Calculated properties

Crystal, Space group, Functional, Remark, Formation energy per atom [eV per atom], experiment
Hf4Si2AsS, P-6m2, DFT (PBEsol), -, -0.96, -
La2NOCl, "P3m1, trigonal", SevenNet-l3i5 (machine-learned potential), -, -2.51, -
Ba2CoNaN, "P4/mmm, tetragonal", DFT (LDA), -, -0.34, -
NbW3Se6Te2, "P-6m2, hexagonal", rev-vdW-DF2, -, -0.48, -
Fe6ZnSi, "R-3m, rhombohedral", DFT (r2SCAN), -, -0.06, -
AuCu2Ag, I-4m2, PET-MAD-S 1.6 (machine-learned potential), -, 0.03, -
ScGaB2O6, "R-3, rhombohedral", DFT (PBEsol), -, -2.65, -
Sn2Pb7Si, "Cm, monoclinic", N12, doubtful: it includes the strain energy of another functional's geometry, 0.39, -
MgHfN2, "I4_1/amd, tetragonal", hybrid DFT (HSE06), doubtful: it includes the strain energy of another functional's geometry, -1.63, -
Li4HF3, Pm-3m, PET-MAD-S 1.6 (machine-learned potential), -, -2.51, -
Mg4ZnSe5, R-3m, DFT (r2SCAN), -, -1.27, -
La2PdPtAu2Al4, "Amm2, orthorhombic", hybrid DFT (HSE06), -, -0.96, -
Mg2Pt4B, Cmmm, DFT (LDA), doubtful: it includes the strain energy of another functional's geometry, -0.60, -
ordered Ta1.5Nb0.5Ru, "C2/m, monoclinic", DFT (PBEsol), -, -0.25, -
AlIr2Cu21, "P2/m, monoclinic", PET-OMat-S (machine-learned potential), -, -0.02, -
Rb2Ag2TiSe4, C222, hybrid DFT (HSE06), -, -1.07, -
V2Fe, "P-3m1, trigonal", DFT (PBEsol), -, -0.11, -
Co3Ni2Si5, "C2/m, monoclinic", MACE-MPA-0 (machine-learned potential), -, -0.36, -
wurtzite-stannite CZGeS, "Pmn2_1, orthorhombic", PET-OMAD-S (machine-learned potential), -, -0.49, -
Ge4SSe2Te, "P4mm, tetragonal", DFT (PBEsol), -, -0.18, -
SrAu3Al2, "P6/mmm, hexagonal", r²SCAN+SOC, -, -0.63, -
Ti4Ga2Sn5Ge, "Cm, monoclinic", TM, doubtful: it includes the strain energy of another functional's geometry, -0.42, -
ScBr2I, "C2/m, monoclinic", MACE-MPA-0+D3(BJ) (machine-learned potential), -, -1.89, -
plutonium antimonide, "P6_3/mmc, hexagonal", DFT (LDA), -, -0.42, "PuSb (Fm-3m): formation enthalpy = -150 kJ/mol, or -0.77732 eV/atom (298 K)"
Sc5BiTe4, Immm, PET-MAD-S 1.6 (machine-learned potential), -, -1.22, -
Zr2WAu, P4/mmm, AM05, doubtful: it includes the strain energy of another functional's geometry, -0.25, -
Ba4Zr3Te10, "I4/mmm, tetragonal", DFT (PBEsol), -, -1.19, -
AuNbS3, "P2_1/m, monoclinic", rev-vdW-DF2, -, -0.71, -
Sn2Zr2Se7Te, "Pm, monoclinic", vdW-DF, doubtful: it includes the strain energy of another functional's geometry, -0.77, -
NbVIr10, "C2/m, monoclinic", DFT (PBEsol), -, -0.34, -
AgCu2Sn4, "R-3m, rhombohedral", hybrid DFT (HSE06), doubtful: it includes the strain energy of another functional's geometry, 0.04, -
ordered Mn2Ga0.5Al0.5, "Cmmm, orthorhombic", SevenNet-l3i5 (machine-learned potential), doubtful: it relaxed to a cell whose proportions differ from the given one's by over 8%, -0.17, -